Calculated properties

| crystal | system | functional | remark | result |
|---|---|---|---|---|
| low-density a-InGaZnO4 (ρ = 5.53 g/cm³) | 10 O atoms (those within 4 Å of the defect) at an O vacancy (charge 0; the missing O was bonded to 1 In, 1 Ga and 1 Zn; nearest metals Ga at 1.6 Å, In at 1.8 Å, Zn at 1.9 Å, Zn at 3.1 Å and Zn at 3.1 Å) | r2SCAN meta-GGA | not checked against measurements; a learned potential made the glass; includes a lasting rearrangement of the glass | mean O 1s ΔBE (initial state, same atoms, defective minus defect-free) -0.20 eV |
| amorphous Ga-Zn-O with Ga:Zn = 5:1 | 22 O atoms (those within 4 Å of the defect) at an O vacancy holding one H (charge -1; as H on metal; the missing O was bonded to 2 Ga and 2 Zn; nearest metals Ga at 1.4 Å, Ga at 1.7 Å, Ga at 2.1 Å, Ga at 3.0 Å and Ga at 3.6 Å) | r2SCAN meta-GGA | not checked against measurements; a learned potential made the glass; metals trap two of the electrons, and in HSE06 such forms are almost never as stable as charge +1; without the cell's charged background, about 0.2 eV higher per unit of positive charge | mean O 1s ΔBE (initial state, same atoms, defective minus defect-free) -0.13 eV |
| amorphous In-Ga-O with In:Ga = 1:1 | 15 non-hydroxyl O atoms (those within 4 Å of the defect) at interstitial H (charge +1; as a hydroxyl; nearest metals Ga at 2.3 Å, Ga at 2.3 Å, Ga at 2.5 Å, Ga at 2.9 Å and In at 3.2 Å) | r2SCAN meta-GGA | not checked against measurements; a learned potential made the glass; without the cell's charged background, about 0.2 eV higher per unit of positive charge | mean O 1s ΔBE (initial state, same atoms, defective minus defect-free) 0.27 eV |
| amorphous SiO2 with an amorphous ZrO2 overlayer | model's 13 O atoms bonded to one Si and one Zr in the amorphous SiO2 in a stack | PBEsol on HSE06 geometries | atoms' shifts narrowly missed their lab check; one small model of the interface; includes this model's interface dipole | site-averaged O 1s XPS binding energy shift from the mean peak position inside the amorphous ZrO2 (initial-state approximation) -0.42 eV; lowest initial-state contribution to the oxygen 1s chemical shift from the mean peak position inside the amorphous ZrO2 -0.67 eV; max initial-state ΔE_B(O 1s) relative to the average E_B inside the amorphous ZrO2 0.04 eV |
| amorphous In-Ga-Zn oxide (In:Ga:Zn = 1:3:6) | 9 non-hydroxyl O atoms (those within 4 Å of the defect) at interstitial H (charge +1; as a hydroxyl; nearest metals Zn at 2.4 Å, Zn at 2.5 Å, Zn at 2.6 Å, Zn at 2.8 Å and Zn at 2.9 Å) | r2SCAN meta-GGA | not checked against measurements; a learned potential made the glass; includes a lasting rearrangement of the glass; without the cell's charged background, about 0.2 eV higher per unit of positive charge | mean O 1s ΔBE (initial state, same atoms, defective minus defect-free) -0.13 eV |
| amorphous In-Ga-Zn oxide (In:Ga:Zn = 10:1:1) | 10 O atoms (those within 4 Å of the defect) at an O vacancy (charge +2; the missing O was bonded to 3 In and 1 Zn; nearest metals Zn at 2.3 Å, In at 2.3 Å, In at 2.4 Å, In at 2.7 Å and Zn at 3.1 Å) | r2SCAN meta-GGA | not checked against measurements; a learned potential made the glass; without the cell's charged background, about 0.2 eV higher per unit of positive charge | mean O 1s ΔBE (initial state, same atoms, defective minus defect-free) 0.41 eV |
| amorphous HfO2 with an amorphous La2O3 overlayer | model's 3 O atoms bonded to five La in the amorphous La2O3 in a stack | PBEsol on HSE06 geometries | atoms' shifts narrowly missed their lab check; one small model of the interface | site-averaged O 1s XPS binding energy shift from the mean peak position inside the amorphous La2O3 (initial-state approximation) 0.15 eV; lowest initial-state contribution to the oxygen 1s chemical shift from the mean peak position inside the amorphous La2O3 0.08 eV; max initial-state ΔE_B(O 1s) relative to the average E_B inside the amorphous La2O3 0.21 eV |
| amorphous In-Ga oxide (In:Ga = 1:5) | 12 non-hydroxyl O atoms (those within 4 Å of the defect) at interstitial H (charge +1; as a hydroxyl; nearest metals Ga at 2.4 Å, Ga at 2.6 Å, In at 2.7 Å, Ga at 2.9 Å and Ga at 3.6 Å) | r2SCAN meta-GGA | not checked against measurements; a learned potential made the glass; without the cell's charged background, about 0.2 eV higher per unit of positive charge | mean O 1s ΔBE (initial state, same atoms, defective minus defect-free) 0.09 eV |
| amorphous In-Ga-Zn oxide (In:Ga:Zn = 4:2:3) | 14 non-hydroxyl O atoms (those within 4 Å of the defect) at interstitial H (charge +1; as a hydroxyl; nearest metals Zn at 2.4 Å, Zn at 2.5 Å, Ga at 2.6 Å, In at 2.7 Å and In at 2.8 Å) | r2SCAN meta-GGA | not checked against measurements; a learned potential made the glass; without the cell's charged background, about 0.2 eV higher per unit of positive charge | mean O 1s ΔBE (initial state, same atoms, defective minus defect-free) 0.08 eV |
| amorphous In-Ga oxide (In:Ga = 3:1) | 13 O atoms (those within 4 Å of the defect) at an O vacancy (charge 0; the missing O was bonded to 4 In; nearest metals In at 1.9 Å, In at 2.1 Å, In at 2.3 Å, In at 3.0 Å and Ga at 3.2 Å) | r2SCAN meta-GGA | not checked against measurements; a learned potential made the glass; it may ionize in a larger cell | mean O 1s ΔBE (initial state, same atoms, defective minus defect-free) -0.02 eV |
| a-InGaZnO (In:Ga:Zn = 4:1:1) | 11 O atoms (those within 4 Å of the defect) at an O vacancy (charge +2; the missing O was bonded to 3 In and 1 Ga; nearest metals Ga at 1.6 Å, In at 2.1 Å, In at 2.5 Å, In at 2.8 Å and In at 3.3 Å) | r2SCAN meta-GGA | not checked against measurements; a learned potential made the glass; without the cell's charged background, about 0.2 eV higher per unit of positive charge | mean O 1s ΔBE (initial state, same atoms, defective minus defect-free) -0.04 eV |
| a-InGaZnO (In:Ga:Zn = 1:1:4) | 11 O atoms (those within 4 Å of the defect) at an O vacancy (charge 0; the missing O was bonded to 1 In and 3 Zn; nearest metals Zn at 1.5 Å, Zn at 1.7 Å, Zn at 1.8 Å, In at 2.3 Å and Zn at 3.3 Å) | r2SCAN meta-GGA | not checked against measurements; a learned potential made the glass | mean O 1s ΔBE (initial state, same atoms, defective minus defect-free) 0.15 eV |
| glassy In2O3 | 12 O atoms (those within 4 Å of the defect) at an O vacancy holding one H (charge +1; as H on metal; the missing O was bonded to 3 In; nearest metals In at 2.2 Å, In at 2.2 Å, In at 2.3 Å, In at 3.8 Å and In at 3.8 Å) | r2SCAN meta-GGA | not checked against measurements; a learned potential made the glass; without the cell's charged background, about 0.2 eV higher per unit of positive charge | mean O 1s ΔBE (initial state, same atoms, defective minus defect-free) 0.14 eV |
| a-InGaZnO (In:Ga:Zn = 1:4:1) | 13 O atoms (those within 4 Å of the defect) at an O vacancy (charge +2; the missing O was bonded to 1 In and 2 Ga; nearest metals Ga at 1.7 Å, Ga at 2.1 Å, In at 2.8 Å, Zn at 3.0 Å and Ga at 3.4 Å) | r2SCAN meta-GGA | not checked against measurements; a learned potential made the glass; without the cell's charged background, about 0.2 eV higher per unit of positive charge | mean O 1s ΔBE (initial state, same atoms, defective minus defect-free) -0.02 eV |
| a-InGaZnO (In:Ga:Zn = 5:1:6) | 90 O atoms, defect-free, melt-quenched sample 1 | r2SCAN meta-GGA | not checked against measurements; a learned potential made the glass | initial-state O 1s BE shift vs. the overall O mean, averaged over the 4 atoms with 1 Ga and 3 Zn nearest neighbors 0.57 eV; initial-state O 1s BE shift vs. the overall O mean, averaged over the 3 atoms with 2 In and 1 Ga nearest neighbors 0.01 eV; mean O 1s core-level binding-energy shift for the 4 sites with 2 In, 1 Ga and 1 Zn nearest neighbors (initial state, relative to the mean of all O sites) 0.17 eV; initial-state O 1s BE shift vs. the overall O mean, averaged over the 6 atoms with 2 In and 1 Zn nearest neighbors -0.28 eV; initial-state O 1s BE shift vs. the overall O mean, averaged over the 18 atoms with 2 In and 2 Zn nearest neighbors -0.05 eV; initial-state O 1s BE shift vs. the overall O mean, averaged over the 15 atoms with 3 In and 1 Zn nearest neighbors -0.07 eV |
| glassy Ga2O3 | 11 O atoms (those within 4 Å of the defect) at an O vacancy (charge +2; the missing O was bonded to 3 Ga; nearest metals Ga at 2.2 Å, Ga at 2.3 Å, Ga at 2.7 Å, Ga at 3.3 Å and Ga at 3.8 Å) | r2SCAN meta-GGA | not checked against measurements; a learned potential made the glass; without the cell's charged background, about 0.2 eV higher per unit of positive charge | mean O 1s ΔBE (initial state, same atoms, defective minus defect-free) 0.46 eV |
| amorphous Ga-Zn oxide (Ga:Zn = 1:2) | 11 O atoms (those within 4 Å of the defect) at an O vacancy holding one H (charge +1; as H on metal; the missing O was bonded to 1 Ga and 3 Zn; nearest metals Ga at 1.8 Å, Zn at 1.9 Å, Zn at 2.4 Å, Zn at 3.0 Å and Zn at 3.2 Å) | r2SCAN meta-GGA | not checked against measurements; a learned potential made the glass; without the cell's charged background, about 0.2 eV higher per unit of positive charge | mean O 1s ΔBE (initial state, same atoms, defective minus defect-free) 0.01 eV |
| amorphous In-Ga-Zn oxide (In:Ga:Zn = 1:3:2) | 12 non-hydroxyl O atoms (those within 4 Å of the defect) at interstitial H (charge -1; as a hydroxyl; nearest metals Ga at 2.3 Å, Zn at 2.5 Å, Ga at 2.8 Å, Zn at 2.8 Å and Ga at 2.9 Å) | r2SCAN meta-GGA | not checked against measurements; a learned potential made the glass; metals trap two of the electrons, and in HSE06 such forms are almost never as stable as charge +1; without the cell's charged background, about 0.2 eV higher per unit of positive charge | mean O 1s ΔBE (initial state, same atoms, defective minus defect-free) 0.04 eV |
| a-InGaZnO (In:Ga:Zn = 1:1:2) | 14 O atoms (those within 4 Å of the defect) at an O vacancy holding one H (charge +1; as H on metal; the missing O was bonded to 1 In and 2 Zn; nearest metals Zn at 1.8 Å, In at 2.0 Å, Zn at 2.8 Å, Zn at 2.9 Å and Zn at 3.0 Å) | r2SCAN meta-GGA | not checked against measurements; a learned potential made the glass; without the cell's charged background, about 0.2 eV higher per unit of positive charge | mean O 1s ΔBE (initial state, same atoms, defective minus defect-free) -0.01 eV |
| a-InGaZnO (In:Ga:Zn = 2:1:2) | 12 O atoms (those within 4 Å of the defect) at an O vacancy holding one H (charge +1; as H on metal; the missing O was bonded to 2 In, 1 Ga and 1 Zn; nearest metals Zn at 1.9 Å, In at 2.2 Å, Ga at 2.4 Å, In at 2.6 Å and Zn at 3.1 Å) | r2SCAN meta-GGA | not checked against measurements; a learned potential made the glass; without the cell's charged background, about 0.2 eV higher per unit of positive charge | mean O 1s ΔBE (initial state, same atoms, defective minus defect-free) 0.14 eV |
| monoclinic HfO2(010) between TiN(001) electrodes with 3.7 more O per nm² | model's 48 O atoms bonded to three Hf in the monoclinic HfO2(010) in a stack | PBEsol on r²SCAN geometries | atoms' shifts narrowly missed their lab check; one small model of the interface; the shift's zero is unsure by a few tenths of an eV | avg. initial-state O 1s CLS w.r.t. the average BE 3–5.5 Å from the metal in m-HfO2(010) -0.20 eV; minimum initial-state O 1s core-level shift relative to the mean line position 3 to 5.5 Å from the metal in monoclinic HfO2(010) -0.35 eV; highest O 1s binding energy shift excluding final-state effects, measured from the average line 3 to 5.5 Å away from the metal in monoclinic HfO2(010) 0.14 eV |
| amorphous In-Zn-O with In:Zn = 5:1 | 20 O atoms (those within 4 Å of the defect) at an O vacancy holding one H (charge +1; as H on metal; the missing O was bonded to 4 In; nearest metals In at 2.2 Å, In at 2.3 Å, In at 2.5 Å, In at 2.7 Å and Zn at 2.9 Å) | r2SCAN meta-GGA | not checked against measurements; a learned potential made the glass; without the cell's charged background, about 0.2 eV higher per unit of positive charge | mean O 1s ΔBE (initial state, same atoms, defective minus defect-free) 0.05 eV |
| HfO2 on Si(001) with a nitrided SiO2 interfacial layer | model's 3 O atoms bonded to one Hf and one Si in the amorphous SiO2 on the channel's upper face in a stack | PBEsol on HSE06 geometries | atoms' shifts narrowly missed their lab check; one small model of the interface | mean O 1s binding energy shift in the initial-state approximation with respect to the average line position within the amorphous SiO2 on top of the channel -0.62 eV; minimum initial-state O 1s BE shift vs. the mean BE inside a-SiO2 on the channel's top face -0.79 eV; max ΔBE_initial(O 1s) vs. the interior average of a-SiO2 on the upper channel surface -0.45 eV |
| amorphous Ga-Zn-O with Ga:Zn = 2:1 | 12 non-hydroxyl O atoms (those within 4 Å of the defect) at interstitial H (charge +1; as a hydroxyl; nearest metals Ga at 2.4 Å, Zn at 2.5 Å, Ga at 2.7 Å, Ga at 2.8 Å and Zn at 2.8 Å) | r2SCAN meta-GGA | not checked against measurements; a learned potential made the glass; without the cell's charged background, about 0.2 eV higher per unit of positive charge | mean O 1s ΔBE (initial state, same atoms, defective minus defect-free) 0.22 eV |